r2SCAN+rVV10 run on clean (0001) surface of ruthenium, tricarbonyl(trimethylenemethane)ruthenium adsorbed on a full inhibitor layer of ethanethiol (bound by EtSH → C2H5S* + ½ H2; 6.3 per nm²), surface cell area 1.57 nm² finished: closest H···H contact between the adsorbed molecule and the inhibitor layer = 2.27 Å, vertical position of the precursor's Ru atom relative to the topmost non-hydrogen atom of the unperturbed layer, positive above = 3.4 Å, net Bader charge of the adsorbed molecule = -0.01 e